Computed values

formula  space group  method  bulk modulus [GPa]
Ca5PdCd4  P4/mmm, No. 123  PBEsol  40
Ru4Pd4Ni  I4/mmm, No. 139  MACE-MPA-0 (machine-learned potential)  193